Compound, Functional, Remark, Result
a-Si0.73B0.27O0.693N0.781, r2SCAN+rVV10, a learned potential made the glass, mass density ρm 2.508 g/cm³; modulus of elasticity 131 GPa; average cation CN 3.72; average bond length 1.636 Å; energy of formation -1.77 eV/atom
amorphous Hf82Ta18 oxide, r2SCAN with HSE06's shift, a learned potential made the glass, calculated optical band gap Eg from the Tauc plot 5.01 eV; n (λ = 633 nm) 2.105
amorphous Zr33Si31La25Ti11 oxide, r2SCAN, a learned potential made the glass, static relative permittivity εr 17.1
amorphous Si62P30Y8 oxide, r2SCAN with HSE06's shift, a learned potential made the glass, calculated optical band gap Eg from the Tauc plot 7.15 eV; n (λ = 633 nm) 1.508
a-Ge38Te34.1Se27.9, HSE06, a learned potential made the glass, calculated Eg (without band tails) 1.43 eV
a-Si0.75Al0.19B0.06O1.557N0.212, r2SCAN with HSE06's shift, a learned potential made the glass, calculated optical band gap Eg from the Tauc plot 5.89 eV; n (λ = 633 nm) 1.552
amorphous 47.1Al2O3–52.9HfO2 (mol%), r2SCAN, a learned potential made the glass, static relative permittivity εr 12.3
a-Si0.42Al0.23Zr0.23B0.12O0.838N0.658, r2SCAN, a learned potential made the glass, static relative permittivity εr 10.7